{"compound": "amorphous In2O3 (a-In2O3)", "system": "O atom (of a hydroxyl; neighbours In at 2.25 Å (which has 5 O), In at 2.30 Å (6 O), In at 2.35 Å (6 O); H at 0.996 Å; 1.0 Å from the defect) at interstitial H (charge +1; as a hydroxyl; nearest metals In at 2.6 Å, In at 2.6 Å, In at 2.9 Å, In at 3.0 Å and In at 3.2 Å)", "method": "r²SCAN", "remark": "such values missed their lab check; a learned potential made the glass", "quadrupole coupling C_Q of ¹⁷O [MHz]": -4.77, "field-gradient asymmetry η": 0.63}